[r2SCAN shifted to the HSE06 gap] SrLa2RhO6 (P21/c): long-wavelength refractive index = 2.28, ε_inf = 5.20, index of refraction n for 589 nm light = 2.37, optical birefringence (λ → ∞) = 0.090, birefringence at 589 nm = 0.554, threshold energy for direct absorption of 1 per micrometer = 1.89 eV
[r²SCAN] CdPdF4 (I4/mcm): effective mass of electrons = 2.80 m0
[r2SCAN+rVV10] AuPdRb5O2 (#123): Im ε_inter at ħω = 3 eV = 0.99, Im ε_inter at ħω = 5 eV = 3.2
[r2SCAN+rVV10] HTeSe2 (#12): number of electrons in occupied 1s states per H atom = 0.6, centre of gravity of the occupied H 1s states with respect to the Fermi energy = -5.64 eV, number of electrons in occupied 5s states per Te atom = 1.9, centre of gravity of the occupied Te 5s states with respect to the Fermi energy = -11.84 eV, number of electrons in occupied 5p states per Te atom = 3.5, centre of gravity of the occupied Te 5p states with respect to the Fermi energy = -4.25 eV
[r2SCAN+rVV10] letovicite (N3H13S2O8): energy offset between the first and second valence bands = 0.00 eV
[r2SCAN+rVV10] Cs3CaHg2Cl9 (P-3m1): electric field gradient V_zz at Ca = 0.06 ×10²¹ V/m², η_Q(Ca) = 0.00, absolute value of eQV_zz/h at the calcium nucleus = 0.060 MHz, highest ν_NQR(Ca) = 0.013 MHz
[r2SCAN+rVV10] Ba2Ag4Sb3As (P-4m2): number of electrons in occupied 5p states per Ba atom = 6.0, centre of gravity of the occupied Ba 5p states with respect to the Fermi energy = -13.64 eV, number of electrons in occupied 4d states per Ag atom = 9.8, centre of gravity of the occupied Ag 4d states with respect to the Fermi energy = -4.89 eV, number of electrons in occupied 5s states per Sb atom = 1.8, centre of gravity of the occupied Sb 5s states with respect to the Fermi energy = -9.32 eV
[r2SCAN+rVV10] Bi2GeSe4 (#166): hole effective mass in the ab plane = 0.26 m0, m*_h,∥c = 0.63 m0
[r²SCAN] PdRhNiSc (#47): worst-axis ρ_0λ = 10.8 ×10⁻¹⁶ Ω m², spin polarisation of the current = -6 %
[r²SCAN] ZrS (zirconium monosulfide) (#129): worst-axis ρ_0λ = 28.4 ×10⁻¹⁶ Ω m²
[r2SCAN+rVV10] HgPb4Se5 (#139): CIE 1976 lightness = 77, a* coordinate in CIELAB color space = 1, CIELAB b* (+ yellow, − blue) = -6, chroma C* = 6
[r²SCAN] AgNi4Sc5 (#123): Im ε_inter at ħω = 3 eV = 11, Im ε_inter at ħω = 5 eV = 8.6